Computed values

At the PET-OMAD-S (machine-learned potential) level, La<sub>3</sub>Al<sub>2</sub>In<sub>4</sub> (C2/m) shows a shear modulus (Hill average) of 22.37 GPa, a Young's modulus (Hill average) of 58.72 GPa, a Poisson's ratio (Hill average) of 0.312, a longitudinal speed of sound in a polycrystal of 3.520 km/s, a transverse speed of sound in a polycrystal of 1.840 km/s and an elastic Debye temperature of 206.9 K.
According to SevenNet-0 (machine-learned potential), Co5RuCu (I4mm) has a shear modulus (Hill average) of 47.70 GPa, a Young's modulus (Hill average) of 130.3 GPa, an elastic constant C11 of 259.4 GPa, an elastic constant C12 of 98.32 GPa, an elastic constant C13 of 137.2 GPa and an elastic constant C33 of 192.0 GPa.